Within EAM (force field), Ag1 Mo7 [C2/m] ((001) in-plane biaxial strain of +2%, no out-of-plane cell relaxation) is found to have a strain energy of 18.69 meV/atom and an avg. in-plane stress (+ = tension) of 8.951 GPa.